DFT results

Compound  Case  Theory  Result
intermediate in the aqueous cleavage of the Zr-N bond of Zr(OH)3-NHZr(OH)3 (a cluster model of the oxidised surface of a nitride of Zr) by HF  3 further explicit waters, etchant at 1 mol/L, a path on which the metal first binds the new group; at this point: with the bond whole and a new group other than water on the metal  B3LYP-D4/C-PCM  d(Zr–N) for the bond to the leaving group 2.306 Å; Zr-F bond length (entering group) 2.011 Å; angle of the new bond relative to the bond to the leaving group 159 °
the gas-phase ligand exchange ZrCl4 + SiH3N(CH3)2 → Zr(N(CH3)2)Cl3 + SiH3Cl  -  ωB97X-D3(BJ)  r_Zr–N (new bond in product 1) 1.97 Å; Mayer bond order of the first product's new zirconium–nitrogen bond 1.11; q_Hirshfeld(Zr) in product 1 0.63 e; interatomic distance R(Si-Cl) of the newly created bond in the second product 2.05 Å; Si-Cl Mayer BO (bond formed, product 2) 1.13; Hirshfeld partial charge q(Si) in the second product 0.34 e
gaseous Zr(NMe2)4(PMe3)  -  PBE0-D3(BJ)  interatomic distance between the central zirconium atom and the nitrogen atom of the ligand 2.076 Å; interatomic distance between the central zirconium atom and the phosphorus atom of the ligand 2.940 Å; intrinsic atomic orbital charge on the central Zr 1.32 e; Bader partial charge on the Zr centre 2.40 e
first transition state in the aqueous cleavage of the Zr-N bond of ZrF3-NHZr(OH)3 (a cluster model of the oxidised surface of a nitride of Zr) by H2O2 (keeping its O-O bond)  3 further explicit waters, etchant at 1 mol/L, a path on which the metal first binds the new group; at this point: Zr-O forms  B3LYP-D4/C-PCM  d(Zr–N) for the bond to the leaving group 2.299 Å; magnitude of the imaginary wavenumber 99 1/cm; interatomic distance r(Zr-O) for the developing bond 3.285 Å; ∠(forming bond, bond to LG) 88 °
second transition state in the aqueous cleavage of the Zr-N bond of Zr(OH)3-NHZr(OH)3 (a cluster model of the oxidised surface of a nitride of Zr) by HF2⁻  3 further explicit waters, etchant at 1 mol/L, a path on which the metal first binds the new group; at this point: Zr-F forms  B3LYP-D4/C-PCM  d(Zr–N) for the bond to the leaving group 2.224 Å; magnitude of the imaginary wavenumber 93 1/cm; interatomic distance r(Zr-F) for the developing bond 3.089 Å; ∠(forming bond, bond to LG) 104 °
gaseous Zr(NMe2)(OH)3⁺  doublet, cation of: (dimethylamido)trihydroxozirconium  ωB97X-D3(BJ)  Zr–N interatomic distance 2.252 Å; central atom–ligand distance d(Zr–O) 1.897 Å; smallest nitrogen–zirconium–oxygen angle 102 °; maximum N–Zr–O valence angle 104 °; smallest angle subtended at zirconium by two bonded oxygen atoms 114 °; θ_max(O–Zr–O) 116 °